Simulation summary

When RhPt2Zn in R-3m is calculated with MACE-MPA-0 (machine-learned potential), the lowest optical phonon at the zone centre (negative if imaginary) is 52.55 cm⁻¹.
We ran revTPSS on a Si atom occupying a Sb lattice site in ScNi2Sb in Fm-3m, No. 225 (1 in 8) and found that its density of states within about 0.4 eV of the Fermi level is 0.483 states/eV per atom.